Simulation summary

Cl substituting for Si at the metastable form of the coincidence interface of Si-terminated NiSi2(111) with N-terminated TiN(111), substituting for Si 1.2 Å from the interface plane, one solute atom per 0.88 nm², matched at 7:12 surface cells, rotated by 10.9°, TiN strained by -2.8% and -2.8%
functional: r2SCAN
remark: not checked against measurements; an idealized interface, with no sites tried inside the TiN; the clean interface may be only metastable; the solute relaxes over 1 Å off that site
segregation energy E_seg (zero: solute substituting in bulk NiSi2, negative: bound): -1.27 eV